compound  system  method  remark  result
a free-standing (101) film of 8 cation layers cut from polar orthorhombic (Pca21) HfO2  polar axis c, with 1 HF taken up on each face per 36 Å² cell  HSE06 on r²SCAN+rVV10 geometries  not checked against measurements; sensitive to the arrangement of H  vacuum level at the polarization's positive face minus that at its negative face -2.77 eV; change in ionisation energy from the bare film (from the bulk band edge, mean of both faces) 1.21 eV
Pca2_1 Hf0.5Zr0.5O2 (001) slab in vacuum (6 cation layers)  polar axis c, Hf and Zr in alternate planes, with 2 × (O replaced by NH) on each face per 26 Å² cell, faces named by its polarization as cut  LDA on r²SCAN+rVV10 geometries  not checked against measurements; the film left that phase as it relaxed, and what it became depends on the search; sensitive to the arrangement of H  vacuum level at the polarization's positive face minus that at its negative face 0.00 eV
Pca2_1 ZrO2 (001) slab in vacuum (6 cation layers)  polar along c, each face carrying 2 H2O per 27 Å² cell, with 1 H⁺ fewer on the positive face and 1 more on the negative face  HSE06 on r²SCAN+rVV10 geometries  not checked against measurements; sensitive to the arrangement of H  vacuum level at the polarization's positive face minus that at its negative face 0.64 eV